[LAK on r²SCAN geometries] amorphous InGaZnO4 (cooled at 3 K/ps), O atom (bonded to 1 In, 1 Ga and 2 Zn; 3.74 Å from the defect) at interstitial H (charge +1; as a hydroxyl; nearest metals Zn at 2.5 Å, In at 2.6 Å, Ga at 2.9 Å, Zn at 2.9 Å and Zn at 3.1 Å) (remark: such values missed their lab check; a learned potential made the glass; includes a lasting rearrangement of the glass): oxygen-17 quadrupolar coupling C_Q = -1.58 MHz